Within r2SCAN+rVV10, orthorhombic ordered HgTe$_{0.25}$Se$_{0.75}$ (space group No. 31) is found to have a formation energy from the elements of -0.20 eV atom⁻¹.
In the lab, BeO (P63mc) shows a thermal conductivity of 272 W/(m K) (300 K, 99.5% BeO). Within Boltzmann equation in r2SCAN, wurtzite BeO (space group P63mc) is found to have a relative coherence contribution to the lattice thermal conductivity at 300 K (BTE, r2SCAN) of 0.03 %, a lattice thermal conductivity anisotropy κ$_{max}$/κ$_{min}$ at 300 K (r2SCAN) of 1.01, a lowest directional κ$_{L}$ at 300 K (r2SCAN) of 377.05 W/mK, an average frequency-normalised phonon broadening at 300 K at the r2SCAN level of 0.2 % and a BTE-calculated mean phonon thermal conductivity κ$_{ph}$ at 300 K using the r²SCAN functional of 379.65 W/mK.